Q: What does DFT-r2SCAN give for K3CO3F (0001) [R-3c] (terminated by a half layer of F, with K3CO3 beneath)?
A: The Δz of surface F (positive away from the slab center) is -0.21 Å.

Task: estimate the DFT-r2SCAN result for the (001) surface of SrMgIn3 [I-4m2] (ending in half a plane of Sr over In).
Answer: Δz of surface Sr (positive away from the slab center) -0.41 Å

Task: estimate the r²SCAN+rVV10 result for C3H4KN7O (001) [P2_1] (H-terminated, with HNO beneath).
Answer: Δz of surface H (positive away from the slab center) -0.02 Å

Task: estimate the DFT-r2SCAN result for RbSO2F (001) [P2_1/m] (terminated by 2 O, with Rb beneath).
Answer: Δz of surface O (positive away from the slab center) 0.01 Å

Task: estimate the DFT-r2SCAN result for the (20-1) surface of nickel vanadium sulfide NiV2S4 [C2/m] (S-terminated, with VS beneath).
Answer: Δz of surface S (positive away from the slab center) 0.09 Å

Q: What does r²SCAN+rVV10 give for the (20-1) surface of tantalum platinum sulfide Ta2PtS6 [C2/m] (S-terminated, with 2 S beneath)?
A: The Δz of surface S (positive away from the slab center) is 0.01 Å.

Q: What does r²SCAN+rVV10 give for C15H15Cl5Cu5N3S3 (010) [Cm] (H-terminated, with H, CN, C2H2 and Cl beneath)?
A: The Δz of surface H (positive away from the slab center) is -0.18 Å.

Task: estimate the DFT-r2SCAN result for the (211) surface of W-Al compound WAl12 [Im-3] (terminated by a half layer of Al, with Al beneath).
Answer: Δz of surface Al (positive away from the slab center) -0.20 Å